Computed values

Q: What does PET-OMat-S (machine-learned potential) give for a neutral Y-on-Ir antisite (5-fold site) in YIr2Si2 (space group P4/nmm) (30-atom cell, from the pure elements)?
A: The defect formation energy is 3.47 eV.

Q: What does HSE06 give for a neutral palladium self-interstitial (Pdᵢ) in Ba-Pd-Au-Ag compound Ba₆PdAu₂Ag (space group R3) (30 atoms per supercell, pure elements as reference) (remark: doubtful: it includes the strain energy of another functional's geometry)?
A: The defect formation energy is -1.03 eV.

Q: What does MS1 give for neutral nickel on the gallium site (Ni(Ga)) (4-fold site) in Sr-Pt-Ni-Ga compound SrPtNiGa₂ (space group P4/nmm) (30 atoms per supercell, pure elements as reference) (remark: doubtful: it includes the strain energy of another functional's geometry)?
A: The defect formation energy is 1.56 eV.

Q: What does PBEsol give for a neutral lanthanum vacancy (V(La)) (site 1 of 3) in La₅Y₃S₈ (lanthanum yttrium sulfide) (space group R3̄m) (32 atoms per supercell, pure elements as reference)?
A: The defect formation energy is 2.60 eV.

Q: What does HSE06 give for a neutral tantalum vacancy (V(Ta)) (site 3 of 3) in Hf₂Ta₃Mo₃C₈ (hafnium tantalum molybdenum carbide) (space group P1) (32 atoms per supercell, pure elements as reference) (remark: doubtful: it includes the strain energy of another functional's geometry)?
A: The defect formation energy is 4.72 eV.

Task: estimate the PET-OMat-S (machine-learned potential) result for a neutral hydrogen interstitial (Hᵢ) in Ta-Nb-Mn compound TaNb₂Mn₃ (space group P4/mmm) (24 atoms per supercell, pure elements as reference).
Answer: defect formation energy 0.15 eV

Task: estimate the PET-OMat-S+D3(BJ) (machine-learned potential) result for a neutral Li interstitial in cubic CdO2 (space group Pa-3) (24-atom cell, Cd-rich).
Answer: defect formation energy -0.88 eV

Q: What does MS-B86bl give for neutral copper on the aluminum site (Cu(Al)) in Cu-Al compound Cu₇Al (space group Fm3̄m) (supercell size: 32 atoms, chemical potential limit: Cu-rich) (remark: doubtful: it includes the strain energy of another functional's geometry)?
A: The defect formation energy is 0.03 eV.